half-Heusler TiPtGe (F-43m) by r²SCAN => E_f -1.0 eV atom⁻¹
tetragonal MgCdS₂ (No. 115) by HSE => E_f -1.2 eV atom⁻¹